With harmonic transition-state theory on r2SCAN+rVV10//rev-vdW-DF2, we obtain for the reaction Si2Cl6* → 2 SiCl3* on Si-terminated TaSi2(10-12) precovered with 6.5 Br per nm² (1.53 nm² cell) (remark: the same calculation in rev-vdW-DF2 missed its lab check on clean surfaces' barriers; the surface itself rearranges; the layer rearranges into a higher form than its reference, and a lower one may exist; may be too fast, as any rise to the separated fragments isn't counted; further bonds break past the saddle) a log10 k_fwd (s⁻¹) at 200 °C of -26.4, a log10 k_fwd (s⁻¹) at 300 °C of -19.5, a log10 k_fwd (s⁻¹) at 400 °C of -14.7 and a common logarithm of the reaction probability per surface collision from the gas phase at 300 °C, layer blocking not included of -32.8. With PBE0-D3(BJ)/SMD//B3LYP-D4 with no outer waters, we obtain for the uptake of one C2H2O4 molecule by [Sn(C2O4)(OH)2(H2O)2](aq) to produce [Sn(C2O4)2(H2O)2](aq) with loss of 2 H2O (ligand, in any protonation state: oxalate) (remark: not checked against measurements, and ωB97M-V/SMD's mean absolute error on binding constants is 9.3 log units) a log10(Keq) at T = 25 °C of 2.3. With BEEF-vdW on rev-vdW-DF2 geometries, we obtain for an ordered monolayer of the carboxylic acid C12H24O2 (R-COOH → RCOO* + H*, R = undecyl, H* on a surface anion) on bare m-ZrO2(-111) surface (2.25 molecules per nm², 1 per cell) (remark: not checked against measurements) a grafting energy per molecule from the vapour onto the ungrafted surface (favourable when negative) of -2.65 eV. With transition-state theory on rev-vdW-DF2 on r2SCAN+rVV10 geometries, we obtain for one HF molecule in glassy GeO2 (remark: not checked against measurements; a learned potential made the glass; uncertain by an order of magnitude or more; a real film may be far more permeable; in some cells a lower path may be missing, or the gas reacts beyond the saddle, or one of the path's saddles is unconfirmed, so the barrier may be too low) a base-10 logarithm of the dilute-gas permeability P in mol/(m s Pa) at 200 °C, median across 5 cells of -15.2 and a base-10 logarithm of the dilute-gas permeability P in mol/(m s Pa) at 400 °C, median across 5 cells of -15.1. With r2SCAN meta-GGA, we obtain for zinc-blende SiC (3C, F-43m) with 3.12% Tl substitution on the Si sublattice (1.5×10²¹ dopants/cm³) (periodically doped with neutral impurities, r2SCAN cell parameters from before doping, excluding SOC) (remark: not checked against measurements; its carriers are neither clearly free nor bound; the valence band edge is ill-defined) an energy of the lowest minority-spin VBM-derived level relative to the undoped VBM of -0.340 eV, a spectral weight of the lowest-lying minority-spin level derived from the valence-band edge of 48 %, a minority-spin VB edge shift (doped − undoped), second-lowest split level of 0.369 eV and a spectral weight of the second-lowest-energy component of the split valence band maximum in the minority-spin channel of 47 %. Calculations on a Ru atom (bonded to 4 O, and to O of the surface) of intact adsorbed RuO4 on bare monoclinic HfO2(001) (coverage 0.95 per nm²) with HSE06 ΔSCF on r2SCAN+rVV10 geometries (remark: its lab check passed, but had no case like this; the surface is metastable, as it has a lower form; its calibration, in a metal, may not carry over; a bond of the surface opens; less sure, as electrons probably drifted into a level that the hole pulls down; functionals disagree widely; less sure for a transition metal in a compound) yield a Ru 3d5/2 binding energy (referenced to the vacuum level of the adsorbate-free surface, calibrated to one measured line) of 292.07 eV. With LAK on r2SCAN geometries, we obtain for an In atom (bonded to 5 O; 3.93 Å from the defect) at an O vacancy holding one H (charge -1; as H on metal; the missing O was bonded to 1 In, 1 Ga and 1 Zn; nearest metals Ga at 1.5 Å, Zn at 1.9 Å, In at 2.0 Å, Zn at 3.4 Å and Zn at 3.7 Å) in amorphous In-Ga-Zn oxide (In:Ga:Zn = 2:1:2) (remark: such values missed their lab check, which had only other elements; a learned potential made the glass; it may ionize in a larger cell; metals trap two of the electrons, and in HSE06 such forms are almost never as stable as charge +1) an indium-115 quadrupolar coupling C_Q of 77 MHz. With ωB97M-V with measured sublimation enthalpies, we obtain for the reaction Ru(CH3)Cp(CO)2(g) + 2 HCHO(g) → Ru(s) + 3 C2H2(g) + 4 CO(g) + 3 H2(g) (remark: this method missed its lab check) a ΔH_rxn(298 K) of 6.77 eV. Calculations on interstitial Ga in zinc-blende GaAs (space group F-43m) (in its lowest form at each charge) with HSE06 hybrid DFT yield an elastic dipole P at charge +1, Fermi level at the valence band maximum, with Pij = P δij (positive for expansion of the host) of 9.5 eV. With r2SCAN+rVV10//rev-vdW-DF2, we obtain for the reaction Hf(NH)F4* → HfF4* + NH* on Hf/N-terminated HfN(100) (remark: the same calculation in rev-vdW-DF2 missed its lab check) an ETS − EIS, with the adsorbed reactant as initial state of 2.50 eV. Calculations on the reaction Rh(C2H4)2(Cp)* + H* → Rh(C2H4)2* + CpH* on Rh(100) with optB88-vdW//rev-vdW-DF2 (remark: this method puts whole depositions too far uphill; an adsorbate's ring lies on the surface, and has nearly left its metal) yield a ΔrE for separately adsorbed species of -0.62 eV. With r2SCAN+rVV10, we obtain for the reaction N-H* + SiH(NMe2)3 → N-SiH(NMe2)2* + HNMe2 (first ligand exchange) on NH-terminated TiN(111) with NH at every N site of the next layer (0.93 nm² cell) a new Si-N bond length in the product of 1.71 Å. With PBEsol on HSE06 geometries, we obtain for Al on Mg's site next to interstitial H in MgO (space group Fm-3m) (charge +1, spin 1/2, about Cs symmetry, nucleus: H with 4 Mg at 1.84 to 1.91 Å and 4 O at 1.91 to 1.98 Å, part of the defect and with the most spin) (remark: this charge is never the stable one) an A_iso(¹H) of 1031 MHz, a ¹H anisotropic hyperfine constant b (A∥ = a + 2b) of 1.48 MHz and a N↑ − N↓ in the atom's Voronoi cell of 0.455 electrons. With rev-vdW-DF2//r2SCAN+rVV10, we obtain for the reaction Co(HCOO)* + Cl* + HCOOH(g) → Co(HCOO)2* + HCl(g) at the added Co atom (originally bonded to 4 Cl) on CoCl2(10-14) with one added CoCl2 unit (1.49 nm² cell) (remark: not checked against measurements; its electronic state is in doubt) an energy change on ligand uptake of 0.04 eV. Calculations on the etch step *In + *OH + HF(g) + NH3(g) → *In-F + H2O(g) + NH3(g) (HF turning OH into H2O, with NH3 as the proton's relay) on hydroxylated bixbyite In2O3(111), with 3.4 bridging OH per nm² (1.78 nm² cell) with RPBE//r2SCAN+rVV10 (remark: not checked against measurements; a higher saddle may lie on the way; the barrier may be largely the molecule's release from another site; the saddle covers only a later part of the step) yield an activation energy Ea with respect to the adsorbed reactant state of 0.21 eV and a saddle-point energy relative to the separated-reactant asymptote of -0.87 eV. Calculations on the band of the antisymmetric Si-O stretch of OH bonded to Si (mixed with the Si-O stretch of O bonded to Hf and Si; 2 modes per cell) at the reacting site before the step O-H* + (O)2Hf(NEtMe)2* → (O)3Hf(NEtMe)* + HNEtMe (earlier: Hf(NEtMe)4 binds at O-H and loses NEtMe as HNEtMe, then the grafted group loses NEtMe as HNEtMe to another O-H) on amorphous SiO2 with 4.1 OH per nm² (1.5 nm² cell) with GGA-PBEsol (remark: not checked against measurements; one small patch, and a learned potential made the glass) yield an infrared band strength per cell for out-of-plane polarisation of 330 km/mol.